{"formula": "indium gallium oxide (amorphous, 1 In per 5 Ga)", "case": "O atom (bonded to 1 In and 3 Ga at 1.87 to 2.29 Å), defect-free, quenched sample 8", "xc": "r²SCAN with semicore states", "remark": "such values missed their lab check; a learned potential made the glass", "¹⁷O C_Q [MHz]": -3.31}
{"formula": "amorphous InGaZnO_x (In/Ga/Zn molar ratio 5/1/6)", "case": "10 non-hydroxyl O atoms (those within 4 Å of the defect) at interstitial H (charge -1; as a hydroxyl; nearest metals Zn at 2.5 Å, Zn at 2.6 Å, Ga at 2.7 Å, In at 2.7 Å and In at 2.8 Å)", "xc": "r2SCAN", "remark": "not checked against measurements; a learned potential made the glass; it may ionize in a larger cell; metals trap two of the electrons, and in HSE06 such forms are almost never as stable as charge +1; includes a lasting rearrangement of the glass; without the cell's charged background, about 0.2 eV higher per unit of positive charge", "average initial-state O 1s BE shift vs. the same atoms in the defect-free cell [eV]": -0.02}
{"formula": "the transition state of the gas-phase ligand exchange PtH(MeCp)(CH3)2 + BH3 → PtH2(MeCp)(CH3) + BH2CH3", "case": "singlet path", "xc": "ωB97X-D3(BJ)", "r(Pt–C) for the bond being broken [angstrom]": 2.09, "Pt-C Mayer bond order (breaking bond)": 0.80, "r(B–H) for the bond being broken [angstrom]": 1.21, "B-H Mayer bond order (breaking bond)": 0.86, "incipient Pt–H bond distance [angstrom]": 2.14, "MBO(Pt···H) for the bond being formed": 0.07}
{"formula": "magnesium oxide", "case": "substitutional Ni impurity at the Mg site (Ni_Mg), charge -1, spin 1/2, about D2h symmetry, nucleus: Mg with 6 O at 2.05 to 2.11 Å, 4.2 Å from the atom with the most spin, mean of 2 alike", "xc": "HSE06", "²⁵Mg NQCC [MHz]": -1.98, "EFG asymmetry (V_xx − V_yy)/V_zz": 0.02, "N↑ − N↓ in the atom's Voronoi cell [electrons]": 0.003, "l = 0 projected spin population in the atom's PAW sphere [electrons]": 0.001, "PAW-sphere p spin population of the atom [electrons]": 0.001}
{"formula": "HfO2/SiO2 on (001) Si0.75Ge0.25 coherently strained to silicon", "case": "O atom (bonded to 2 Si at 1.61 to 1.64 Å with an angle of 158°; 2.2 Å from the defect's centre; at the Si0.75Ge0.25/SiO2 interface at the channel's lower face) at a Si dangling bond (backed by two Ge and one O) with added S (charge -1; 0.9 Å into the amorphous SiO2 from the Si0.75Ge0.25/SiO2 interface at the channel's lower face) in a stack", "xc": "HSE06", "remark": "one small model of the interface; the alloy is an ordered stand-in", "IAO atomic charge of oxygen in the electronic ground state [e]": -0.91}
{"formula": "beta-gallium oxide", "case": "O–Al defect pair (O_i–Al_Ga), charge 0, at a 6-fold site of Ga and a 3-fold site of O, C1 symmetry, local vibrational mode: the only one, mainly a stretch of O-O", "xc": "r2SCAN", "fractional contribution to the kinetic energy of the mode from one oxygen atom located 1.45 Å from the defect oxygen": 0.50, "kinetic energy distribution (KED) fraction for the O atom in the defect": 0.48}
{"formula": "(111) face of bare aluminum", "case": "ordered monolayer of the phosphonic acid C2H7O3P (R-PO(OH)2 → RPO3H* + ½ H2, R = ethyl), 3.63 molecules per nm², 1 per cell", "xc": "r²SCAN+rVV10 on rev-vdW-DF2 geometries", "remark": "not checked against measurements", "bare-substrate work function [eV]": 4.17}
{"formula": "shorted capacitor of wurtzite Al0.67Sc0.33N (0001) on Mo(110) and under Ti-ended TiN(111)", "case": "8 cation planes thick, ordered alloy with zigzag chains of the rarer cation, bcc Mo and rock-salt TiN strained to fit the film, abrupt single-domain model, at the top electrode", "xc": "LDA on r²SCAN+rVV10 geometries", "remark": "the same calculation in r2SCAN+rVV10 missed its lab check; the top electrode is strained by up to 5.6%; includes any change in the interface's bonding", "change in electron Schottky barrier height on polarization reversal (P away from minus toward the electrode) [eV]": -0.96}
{"formula": "regular As-As bond near the Al2O3/As-terminated GaAs(001) interface", "case": "1.5 Å into the GaAs from interface 2, the lower As-terminated (001) face of GaAs against Al2O3, total charge +1, reaction: among the atoms of As-H-As, a step that breaks As-H, As-As and O-Al and forms As-As, As-Al and O-H", "xc": "r²SCAN + harmonic transition-state theory", "remark": "one path at one site in one model; a more direct path may be much lower; an end point may not be fully relaxed; more than one step, with one saddle converged; only H's modes are counted; no tunnelling; not checked against measurements", "factor by which the forward reaction is faster with hydrogen than with deuterium at 125 °C": 2.2, "factor by which the forward reaction is faster with hydrogen than with deuterium at 400 °C": 1.7}
{"formula": "Ta2AlC", "sg": "P6_3/mmc", "case": "substitutional Re impurity at the Al site (Re_Al)", "xc": "RPBE on r²SCAN geometries", "remark": "not checked against measurements", "Re impurity formation energy, referenced to bulk Re and bulk Al [eV]": 1.17}
{"formula": "5-coordinated surface site of CrF3 (01-12)", "case": "reaction Cr(NMe2)* + F* + HNMe2(g) → Cr(NMe2)2* + HF(g) at a top Cr atom (originally bonded to 5 F), 1.27 nm² cell", "xc": "rev-vdW-DF2//r²SCAN+rVV10", "remark": "not checked against measurements; a ligand is more a radical than an anion; a state may be metastable; another spin state is close in energy; electrons also move or pair; includes a change of distant moments; its electronic state is in doubt", "reaction energy of the ligand's uptake [eV]": 0.79}
{"formula": "otherwise hydrogen-covered silicon (110) face", "case": "band of the Ge-Cl stretch of Cl bonded to Ge (one mode per cell) at the reacting site after the step SiHCl3(g) → SiHCl2* + Cl* (at two bonded surface atoms (bare Ge and bare Ge)), 1.3 nm² cell", "xc": "r²SCAN+rVV10", "remark": "the product may have lower forms", "harmonic frequency [cm⁻¹]": 366, "harmonic vibrational frequency upon H-to-D isotopic substitution [cm⁻¹]": 363}
{"formula": "IrSi", "sg": "Pnma", "case": "Ar trapped at a vacancy of Si, Ar next to 6 Ir and 2 Si", "xc": "RPBE on rescaled r²SCAN geometries", "remark": "not checked against measurements; the small cell strains the interstitial, raising its energy", "vacancy trapping energy of interstitial argon neglecting zero-point energy (positive when trapping is favorable) [eV]": 2.94, "Ar–vacancy binding energy (relative to interstitial Ar, positive for attraction, with r2SCAN ZPE correction) [eV]": 2.94}
{"formula": "Fe_4/SiO2(101) (α-cristobalite, 2.4 OSiMe3 nm⁻², 2.4 OH nm⁻²)", "case": "lowest form found, unreacted with the surface", "xc": "r²SCAN+rVV10", "remark": "this method missed its lab check; may include a change of the surface itself; an atom lies within the surface; rests on an intact structure that is metastable against reacting with the surface", "energy gain per atom on clustering of isolated adatoms (positive if clustering is favourable) [eV]": 1.56, "energy to remove one atom from the cluster as an isolated adatom [eV]": 2.80, "E_f/atom, referenced to the bulk metal [eV]": 2.58, "binding energy per atom relative to free atoms (positive = bound) [eV]": 2.30, "energy to split into supported clusters of 2 and 2 atoms [eV]": 3.52}
{"formula": "V_O–2H complex near the Al2O3/cation-terminated In0.5Ga0.5As(001) interface", "case": "0.1 Å into the In0.5Ga0.5As from interface 1, the upper cation-terminated (001) face of In0.5Ga0.5As against Al2O3", "xc": "HSE06", "remark": "one site in one model; a metastable level; the passivant doesn't stay bonded at the defect; this method missed its lab check", "E_t − E_v (+4/+3), In0.5Ga0.5As [eV]": 0.23}
{"formula": "CaF2(111)", "case": "top Ca atom (originally bonded to 7 F) carrying 2 Me2amd (the surface has 2 F fewer; Me2amd = N,N'-dimethylacetamidinate), 1.52 nm² cell", "xc": "r²SCAN+rVV10", "remark": "a state may be metastable", "Bader charge on Ca [e]": 1.67, "total ligand charge by Bader partitioning [e]": -1.57, "outward relaxation of the Ca atom [angstrom]": 0.18, "d_min(Ca–surface) [angstrom]": 2.30, "number of unbroken bonds between the Ca atom and the surface": 5}
{"formula": "fluorinated monoclinic HfO2(-111), with 18.3 F per nm²", "case": "reaction Hf* + 4 F* + Htfac(g) → Hf vacancy + HfF3(tfac)(g) + HF(g) (tfac = trifluoroacetylacetonate) at a top Hf atom (originally bonded to 6 F; already out on the surface, 6.3 Å from its lattice site), in a rebuilt form of the surface, 1.31 nm² cell", "xc": "rev-vdW-DF2//r²SCAN+rVV10", "remark": "r2SCAN+rVV10 missed its lab check on which materials etch; the surface has many rebuilt forms, and lower ones may exist; the surface is metastable, as it has a lower form", "overall energy of reaction per atom etched [eV]": 1.96}
{"formula": "nitrogen substituting for oxygen together with added hydrogen near the amorphous Al2O3/amorphous InGaZnO4 interface", "case": "0.6 Å into the amorphous InGaZnO4 from interface 2", "xc": "r2SCAN", "remark": "one site in one model; a metastable level in HSE06; the glass itself may hold the carrier; the passivant doesn't stay bonded at the defect; the same calculation in HSE06 missed its lab check", "(+2/+1) charge transition level above the a-InGaZnO4 VBM [eV]": 0.81, "(+1/0) charge transition level above the a-InGaZnO4 VBM [eV]": 0.13}
{"formula": "InGaZnO4 (R3m) with Ge on 25% of the Zn sites (3.1×10²¹ cm⁻³)", "case": "crystal with Ga and Zn in separate layers, periodic array of neutral dopants, at the undoped r2SCAN lattice, site symmetry m, no spin-orbit coupling", "xc": "HSE06 on r²SCAN geometries", "remark": "not checked against measurements; the host is distorted throughout the cell; the valence band edge is ill-defined", "shift on doping of the fourth-lowest level into which the valence band edge splits [eV]": 1.476, "spectral weight of the fourth-lowest level into which the valence band edge splits [%]": 9}
{"formula": "RC for the gas-phase protolysis ZnCl2 + (CH3)2NNH2 → Zn(CH3N(CH3)NH)Cl + HCl", "case": "singlet", "xc": "r²SCAN-D4//ωB97X-D3(BJ)", "remark": "not checked against measurements", "ΔH_298 with respect to the isolated reactants [kJ/mol]": -112.4}
{"formula": "wet-etch reaction in which liquid water breaks the Si-Si bond of silicon modeled as a Si(SiH3)F2-SiH3 cluster", "case": "no further explicit waters, etchant at 1 mol/L, direct path with no adduct", "xc": "ωB97M-V/C-PCM//B3LYP-D4", "remark": "this method missed its lab check; the change with temperature is unreliable", "log10 of the reaction rate per bond in 1/s from the Eyring equation for pure water at 80 °C": -8.8, "log10 of the reaction rate per bond in 1/s from the Eyring equation for pure water at 160 °C": -5.6}
{"formula": "diffusion of N toward the bulk at the Co/Si-terminated CoSi(100) surface", "case": "1.3 N atoms/nm², from its most stable site up to 2.15 Å deep to that 2.15 to 4.3 Å deep", "xc": "RPBE + harmonic transition-state theory on rescaled rev-vdW-DF2 geometries and vibrations", "remark": "not checked against measurements; a lower route may have been missed", "decadic logarithm of the 200 °C rate coefficient in s⁻¹": -4.1, "decadic logarithm of the 300 °C rate coefficient in s⁻¹": -1.1, "decadic logarithm of the 400 °C rate coefficient in s⁻¹": 1.0}
{"formula": "wurtzite BeO", "sg": "P63mc", "case": "B on Be's site next to B on Be's site, in its lowest form at each charge", "xc": "r2SCAN", "remark": "the pair may not be bound; not checked against measurements", "charge-state +2 relaxation volume, Fermi level pinned to the valence band edge [Å³]": -3.4, "relaxation volume of the defect with charge +2, electron chemical potential at the CBM [Å³]": 12.4, "change in formation energy per unit tensile biaxial strain in the (001) plane for charge state +2 with the Fermi level at the valence band maximum [meV/%]": 189, "strain derivative of the defect formation energy for uniaxial stress along [100] (tensile strain positive), charge state +2, E_F at the VBM, minimum over defect orientations [meV/%]": 70, "maximum strain derivative of the defect formation energy over orientations, uniaxial tension along [100], charge state +2, Fermi level at the VBM [meV/%]": 74}
{"formula": "Ru", "sg": "P63/mmc", "case": "S trapped at a vacancy", "xc": "RPBE on rescaled r²SCAN geometries", "remark": "not checked against measurements; the small cell strains the interstitial, raising its energy", "common logarithm of the vacancy content per matrix atom that puts half of the S in S–vacancy complexes at 100 °C": -64.0, "common logarithm of the vacancy content per matrix atom that puts half of the S in S–vacancy complexes at 400 °C": -36.4, "common logarithm of the vacancy content per matrix atom that puts half of the S in S–vacancy complexes at 800 °C": -23.6}